* ScHfPd$_6$ in P4/mmm, No. 123: SG4 (remark: doubtful: the average over energy may be far from the value at the Fermi level itself, and can even change the other way) density of states within about 0.4 eV of the Fermi level 0.402 states/eV per atom